{"compound": "Pt₅Te₆", "space_group": "R-3m", "system": "spin-orbit: if heavy", "method": "the bands' velocities (r2SCAN, with PBEsol's spin-orbit correction)", "unscreened plasma frequency (r2SCAN, spin-orbit corrected where applicable) [eV]": 3.82}
{"compound": "KInSe", "space_group": "Pmn2₁", "method": "at 0 K, r2SCAN+rVV10", "largest linear electro-optic coefficient at constant strain [pm/V]": 9.43, "highest clamped EO figure of merit n³r [pm/V]": 182.5, "constant-strain n³r normalised by the permittivity along the field for the most favourable direction [pm/V]": 13.09}
{"compound": "Ta₂CoNi₄", "space_group": "C2/m", "method": "DFT-PBEsol", "E_form [eV/atom]": -0.34}
{"compound": "Be₂Ni₃O₈", "space_group": "R-3m", "method": "r2SCAN+U+rVV10", "K_0 [GPa]": 177}
{"compound": "Mn₃GeO₈", "space_group": "Cmmm", "method": "Slack's formula on r2SCAN's elastic constants", "Slack-model lattice thermal conductivity κ_L at 300 K [W/(m K)]": 20.5}
{"compound": "Li₂CrO₃", "space_group": "Fddd", "method": "harmonic phonons (r2SCAN+U, with PBEsol+U's Born charges)", "lowest q = 0 optical phonon wavenumber at the r2SCAN+U level (negative for an unstable mode) [cm-1]": 94, "mean phonon wavenumber at the r²SCAN+U level [cm-1]": 404, "vibrational zero-point energy at the r2SCAN+U level [meV atom⁻¹]": 75.1, "maximum phonon frequency (r2SCAN+U) [cm-1]": 747}
{"compound": "kesterite Ag₂CdSnSe₄", "system": "temperature: 300, bands: hse06, carriers: holes, doping: 19", "method": "AMSET without the carriers' screening of phonons (r2SCAN's bands fitted to HSE06's, with spin-orbit coupling)", "AMSET thermopower at 300 K for 10¹⁹ cm⁻³ hole doping [μV/K]": 278, "maximum p-type power factor at 300 K from AMSET [μW/(cm K²)]": 8.0, "doping-optimised p-type AMSET power factor along the most favourable axis at 300 K [μW/(cm K²)]": 8.2, "AMSET p-type PF_best/PF_worst at 300 K and the optimal doping for the best axis": 1.1, "dimensionless figure of merit at 300 K, optimized over hole concentration, for an assumed phonon thermal conductivity": 0.18}
{"compound": "NaPb₄LaSe₆", "space_group": "I4₁/amd", "system": "temperature: 300", "method": "DFT-r2SCAN", "largest principal value of the r2SCAN BTE lattice thermal conductivity tensor at 300 K [W/(m K)]": 1.30, "isotopically pure average lattice thermal conductivity at 300 K (r2SCAN, BTE) [W/(m K)]": 1.16, "r2SCAN BTE 4ph share of heat-carrying phonon scattering at T = 300 K [%]": 15.9, "Λ at κ_cum/κ_L = 0.5 (r2SCAN phonon BTE, 300 K) [nm]": 7.7, "phononic thermal conductivity κ_ph parallel to the crystallographic a axis at 300 K from the BTE at the r2SCAN level [W/(m K)]": 1.30, "lattice thermal cond. κ_latt ∥ b (T = 300 K, r2SCAN, Boltzmann eq.) [W/(m K)]": 1.30}